First-principles data

ωB97X-D3(BJ) run on gaseous MnI2, name: manganese diiodide finished: harmonic frequency 1 of 4 (lowest to highest) = 53 cm⁻¹, harmonic frequency 2 of 4 (lowest to highest) = 53 cm⁻¹, harmonic frequency 3 of 4 (lowest to highest) = 156 cm⁻¹, harmonic frequency 4 of 4 (lowest to highest) = 359 cm⁻¹
HSE06 on r2SCAN geometries run on non-crystalline In–Ga–Zn oxide with [In]:[Ga]:[Zn] = 2:3:1, O atom (bonded to 1 In and 2 Ga; 2.82 Å from the defect) at an O vacancy holding one H (charge -1; as H on metal; the missing O was bonded to 2 In, 1 Ga and 1 Zn; nearest metals In at 1.5 Å, In at 1.8 Å, In at 2.6 Å, In at 2.8 Å and Ga at 3.4 Å) (remark: such values missed their lab check; a learned potential made the glass; metals trap two of the electrons, and in HSE06 such forms are almost never as stable as charge +1) finished: ¹⁷O quadrupole coupling C_Q (eQV_zz/h) = 5.03 MHz